Simulation summary

compound; functional; remark; log10 of the upper limit to the rate constant in s⁻¹ at 300 °C in 100 Pa of N2
gas-phase reaction Hf(N(CH3)2)3Cp → Hf(CH3NCH2)(N(CH3)2)Cp + HN(CH3)2; transition-state theory on PBE0-D3(BJ) with Lindemann falloff; "the same calculation in ωB97M-V missed its lab check on main-group rates; the saddle lies below the separated products"; -0.8